{"compound": "GaAs (F-43m) with Ca replacing 3.12% of the Ga atoms (6.9×10²⁰ cm⁻³)", "system": "periodic dopants in charge state q = 0, undoped lattice parameters from r2SCAN, w/o SOC", "method": "LAK on r2SCAN geometries", "remark": "not checked against measurements", "p/N_A": 1}
{"compound": "BP (F-43m) with Si replacing 1.56% of the P atoms (6.7×10²⁰ cm⁻³)", "system": "periodic dopants in charge state q = 0, undoped lattice parameters from r2SCAN, w/o SOC", "method": "HSE06 on r2SCAN geometries", "remark": "not checked against measurements", "p/N_A": 1, "computed undoped band-gap energy E_g0 [eV]": 1.963}
{"compound": "heavily zinc-doped BAs (F-43m, 1.1×10²¹ dopant atoms/cm³ on 3.12% of the boron sites)", "system": "periodic dopants in charge state q = 0, undoped lattice parameters from r2SCAN, w/o SOC", "method": "LAK on r2SCAN geometries", "remark": "not checked against measurements", "p/N_A": 1}
{"compound": "heavily calcium-doped InP (F-43m, 1.2×10²¹ dopant atoms/cm³ on 6.25% of the indium sites)", "system": "non-SOC calculation, ordered array of charge-neutral dopants, undoped r2SCAN+rVV10 cell parameters", "method": "r²SCAN", "remark": "not checked against measurements", "p/N_A": 1}
{"compound": "Si3Ge (P-4m2) doped with boron to 1.9×10²⁰ cm⁻³ (0.521% of the silicon sites)", "system": "ordered-alloy host, neutral dopant superlattice, 4 Si nearest neighbors, lattice fixed at the undoped r2SCAN value, -42m site, without SOC", "method": "r²SCAN", "remark": "not checked against measurements; another form is close in energy, and other methods may prefer it", "p/N_A": 1}
{"compound": "2H-MoS2 (P63/mmc) with Ta on 3.12% of the Mo sites (5.8×10²⁰ cm⁻³)", "system": "bulk layered crystal, periodic array of neutral dopants, at the undoped r2SCAN+rVV10 lattice, no spin-orbit coupling", "method": "HSE06 on r2SCAN+rVV10 geometries", "remark": "not checked against measurements", "p/N_A": 1, "computed undoped band-gap energy E_g0 [eV]": 1.489}